DFT results

Lu3Ga5O12 (Ia-3d), interstitial Lu / r2SCAN with HSE06 band edges / N_unpaired (q = +3) 0.00 / N_unpaired (q = +2) 1 / N_unpaired (q = +1) 0.00
yttrium sesquitelluride (R-3m, #166), Zr(Y) / r2SCAN+rVV10 with HSE06 band edges (remark: further charges may be stable) / N_unpaired (q = +1) 0.00 / N_unpaired (q = 0) 1
Ag2Al2SeS3 (C2, #5), V(S), direct coordinates 0.25 0.27 0.7, Wyckoff symbol 4c / r2SCAN with HSE06 band edges / N_unpaired (q = +2) 0.00 / N_unpaired (q = 0) 0.00 / N_unpaired (q = -1) 1
LiCuCO3 (P21/c), Li vacancy / r2SCAN with HSE06 band edges (remark: further charges may be stable) / N_unpaired (q = 0) 1 / N_unpaired (q = -1) 0.00
4BS (tetrabasic lead sulphate), Cl(O), Wyckoff 4e, x = 0.14, y = 0.67, z = 0.21 / r2SCAN with HSE06 band edges (remark: further charges may be stable) / N_unpaired (q = +1) 0.00 / N_unpaired (q = 0) 1
MgGa4O7 (C2/c, #15), V(Ga), Wyck. 8f, x/a = 0.12, y/b = 0.44, z/c = 0.71 / r2SCAN with HSE06 band edges / N_unpaired (q = +2) 1 / N_unpaired (q = +1) 0.00 / N_unpaired (q = 0) 1 / N_unpaired (q = -1) 0.00 / N_unpaired (q = -2) 1 / N_unpaired (q = -3) 0.00
B1 strontium sulphide, Li(Sr) / r2SCAN+rVV10 with HSE06 band edges / N_unpaired (q = +1) 0.00 / N_unpaired (q = 0) 1 / N_unpaired (q = -1) 0.00
NaAu(IO3)4 (P1, #1), F(O), 1a position with (x, y, z) = (0.85, 0.34, 0.55) / r2SCAN with HSE06 band edges / N_unpaired (q = +1) 0.00 / N_unpaired (q = 0) 1 / N_unpaired (q = -1) 0.00
Rb2Cu2TiS4 (P42/mcm, #132), N(S) / r2SCAN with HSE06 band edges / N_unpaired (q = +1) 0.00 / N_unpaired (q = 0) 1 / N_unpaired (q = -1) 0.00
magnesium metaphosphate (C2/c, #15), V(Mg), direct coordinates 0.25 0.25 0, Wyckoff symbol 4c / r2SCAN with HSE06 band edges (remark: further charges may be stable) / N_unpaired (q = -1) 1 / N_unpaired (q = -2) 0.00
CaSn(BO3)2 (R-3), N on O's site / r2SCAN with HSE06 band edges / N_unpaired (q = +2) 1 / N_unpaired (q = +1) 0.00 / N_unpaired (q = 0) 1 / N_unpaired (q = -1) 0.00
HgCdO2 (R-3m), N on O's site / r2SCAN with HSE06 band edges / N_unpaired (q = +1) 2 / N_unpaired (q = 0) 1 / N_unpaired (q = -1) 0.00
wurtzite-stannite Cu2CdSiS4, N(S), 2a position with (x, y, z) = (0, 0.71, 0.34) / r2SCAN with HSE06 band edges (remark: further charges may be stable) / N_unpaired (q = 0) 1 / N_unpaired (q = -1) 0.00
double perovskite strontium yttrium tantalate, Zr(Y) / r2SCAN with HSE06 band edges / N_unpaired (q = +1) 0.00 / N_unpaired (q = 0) 1 / N_unpaired (q = -1) 2
Rb2Pt3S4 (Fmmm, #69), Ba(Rb) / r2SCAN+rVV10 with HSE06 band edges (remark: further charges may be stable) / N_unpaired (q = +1) 0.00 / N_unpaired (q = 0) 1
lithium hexafluoroarsenate (R-3, #148), Si(As) / r2SCAN with HSE06 band edges (remark: further charges may be stable) / N_unpaired (q = 0) 1 / N_unpaired (q = -1) 0.00
potassium hexahydroxoplumbate(IV) (R-3, #148), Cl(O) / r2SCAN with HSE06 band edges / N_unpaired (q = +1) 0.00 / N_unpaired (q = 0) 1 / N_unpaired (q = -1) 0.00
CuAu-type InGaAs2, As(Ga) / r2SCAN+rVV10 with HSE06 band edges / N_unpaired (q = +2) 0.00 / N_unpaired (q = +1) 1 / N_unpaired (q = 0) 0.00
Na3Ag3W2O6F6 (R-3), O on F's site / r2SCAN with HSE06 band edges (remark: further charges may be stable) / N_unpaired (q = 0) 1 / N_unpaired (q = -1) 0.00
cerium(IV) silicate (I41/amd, #141), Cl(O) / r2SCAN with HSE06 band edges (remark: further charges may be stable) / N_unpaired (q = +1) 0.00 / N_unpaired (q = 0) 1
dicalcium hexaborate (P21/c, #14), N(O), Wyckoff 4e, x = 0.11, y = 0.64, z = 0.03 / r2SCAN with HSE06 band edges / N_unpaired (q = +2) 1 / N_unpaired (q = +1) 0.00 / N_unpaired (q = 0) 1 / N_unpaired (q = -1) 0.00
CuMgVO4 (Cmcm), N on O's site, site 8f at 0 0.24 0.53 / r2SCAN with HSE06 band edges (remark: further charges may be stable) / N_unpaired (q = 0) 1 / N_unpaired (q = -1) 0.00
AgCd2GaSe4 (I-42m, #121), V(Ga) / r2SCAN+rVV10 with HSE06 band edges (remark: further charges may be stable) / N_unpaired (q = +2) 1 / N_unpaired (q = 0) 1 / N_unpaired (q = -2) 1 / N_unpaired (q = -3) 0.00
BaZnGaF7 (P21/c, #14), Al(Zn) / r2SCAN with HSE06 band edges / N_unpaired (q = +1) 0.00 / N_unpaired (q = 0) 1 / N_unpaired (q = -1) 0.00
BaAgTeF (P4/nmm), F vacancy / r2SCAN+rVV10 with HSE06 band edges / N_unpaired (q = +1) 0.00 / N_unpaired (q = 0) 1
2H-tungsten telluride (P63/mmc, #194), vanadium-for-W substitution / r2SCAN+rVV10 with HSE06 band edges / N_unpaired (q = 0) 1 / N_unpaired (q = -1) 0.00
ZnSiSb2 (I-42d), P on Si's site / r2SCAN+rVV10 with HSE06 band edges / N_unpaired (q = +1) 0.00 / N_unpaired (q = 0) 1 / N_unpaired (q = -1) 0.00
C6H6AgNO3S (P21/c), H vacancy, site 4e at 0.13 -0.01 0.61 / r2SCAN+rVV10 with HSE06 band edges (remark: further charges may be stable) / N_unpaired (q = 0) 1 / N_unpaired (q = -1) 0.00
AgZn2AlSe4 (I-42m, #121), In(Zn) / r2SCAN with HSE06 band edges (remark: further charges may be stable) / N_unpaired (q = +1) 0.00 / N_unpaired (q = 0) 1
Ca2Ge7O16 (P-4b2, #117), vanadium-for-Ge substitution, 4g site at (0.37, 0.87, 0) / r2SCAN with HSE06 band edges / N_unpaired (q = +1) 0.00 / N_unpaired (q = 0) 1 / N_unpaired (q = -1) 2
Bi7Ta3O18 (P1, #1), Cl(O), 1a position with (x, y, z) = (0.12, 0.51, 0.43) / r2SCAN with HSE06 band edges / N_unpaired (q = +1) 0.00 / N_unpaired (q = 0) 1 / N_unpaired (q = -1) 0.00
CdZnSe2 (R3m, #160), Se(i) / r2SCAN+rVV10 with HSE06 band edges / N_unpaired (q = +1) 1 / N_unpaired (q = 0) 0.00